DFT results

HfNa8Sb4 [Fd-3m] by r2SCAN+rVV10 → electron density of states mass 1.9 m_e, effective density of conduction states at 300 K 6.7e+19 per cm³, distance to the next conduction band 0.00 eV, hole mass 1.1 m_e, hole density of states mass 2.2 m_e, effective density of valence states at 300 K 8.2e+19 per cm³